Calculated properties

Ir (iridium) (space group Fm-3m, cubic), substrate-free layer, 0.67 nm thick, parallel to the (111) plane, 3 atomic layers, with 7.8 H atoms/nm² adsorbed in an ordered layer on the top face, 300 K, current along [1-21] / PBEsol on rescaled r²SCAN geometries (remark: not checked against measurements) / ballistic conductance per width (Fermi level shifted by -0.2 eV): 14.6 G₀/nm / ballistic conductance per width (Fermi level shifted by -0.1 eV): 14.2 G₀/nm / ballistic conductance per width (Fermi level shifted by +0.1 eV): 13.6 G₀/nm / ballistic conductance per width (Fermi level shifted by +0.2 eV): 14.7 G₀/nm